[r²SCAN+rVV10] SnF4(001), ligand transfer F* + SiCl3(CH3) → Cl* + SiFCl2(CH3), which hands Cl to a top Sn atom (originally bonded to 6 F), 1.65 nm² cell: interatomic Cl-Sn distance in the activated complex (bond made by the reaction) = 2.46 Å, interatomic Si-F distance in the activated complex (bond made by the reaction) = 1.94 Å, Si-Cl separation at the saddle point (bond broken in the reaction) = 2.35 Å, F-Sn separation at the saddle point (bond broken in the reaction) = 2.09 Å, minimum possible magnitude of the TS imaginary frequency = 108 cm⁻¹